Calculated properties

| Formula | Space group | Theory | G [GPa] | Young's modulus (Y) [GPa] |
|---|---|---|---|---|
| Ge4Mo3N9 | P-6m2 | DFT-r2SCAN | 73 | 179 |
| Mg3(SO4)2(OH)2 | P43212 | DFT-r2SCAN | 42 | 108 |
| Hf6CI12 | R-3 | DFT-r2SCAN | 8 | 19 |
| HfZrCo2Sb2 | P-4m2 | DFT-r2SCAN | 89 | 222 |
| Hf3TaN4 | Pm-3m | DFT-r2SCAN | 160 | 406 |
| NaAgTiSe3 | P-31m | r2SCAN+rVV10 | 15 | 41 |
| lithiowodginite (LiTa3O8) | - | DFT-r2SCAN | 69 | 174 |
| Ca3MgO | Pm-3m | DFT-r2SCAN | 26 | 66 |